Simulation summary

wurtzite beryllium selenide in P6$_{3}$mc, no. 186
functional: DD-RSH-CAM with spin-orbit coupling
calculated band gap: 4.41 eV
experimental value: BeSe (F-43m): band gap 4.2 eV

Au$_{4}$Ba$_{8}$O$_{16}$ReSr in Pm, no. 6
functional: r2SCAN
theoretical density: 7.07 g cm⁻³
formation energy ΔE$_{cp}$ relative to the most competing phases: 116 meV per atom
cohesive energy of the solid: 4.89 eV per atom

ClHg$_{27}$S$_{26}$ (1 1 0) surface in F$\bar{4}$3m, no. 216
functional: r2SCAN
work function: 4.46 eV

Al$_{2}$O$_{5}$Zr in Cmcm, no. 63
functional: r2SCAN
bulk modulus K: 170 GPa

Cu$_{3}$Ni$_{3}$Ti$_{2}$ in R32, no. 155
functional: r2SCAN
net magnetization: 0.00 μB/atom

GaGeTe in R-3m
functional: r²SCAN+D4
bulk modulus K: 31 GPa

Sc3ZrO in Cm, (100) surface
functional: the study of adsorption in BEEF-vdW (on RPBE's structures)
standard deviation of the hydrogen adsorption energy over the BEEF-vdW ensemble: 0.10 eV

CdMg$_{2}$Te$_{3}$ (0 1 0) surface in Cc, no. 9
functional: r2SCAN
ionization potential (IP): 5.99 eV